DFT results

compound	case	functional	remark	binding-energy shift of the As 3d photoemission peak from its position in the defect-free material [eV]
zinc-blende gallium arsenide	Ga_As–Be_Ga, charge +1, atom: As with 1 Be at 2.22 Å and 3 Ga at 2.47 to 2.52 Å, 2.2 Å from the defect	PBEsol ΔSCF on r²SCAN geometries	such values missed their lab check; the ground state's spin is unsure; one k-point can split like atoms by about 0.3 eV	0.09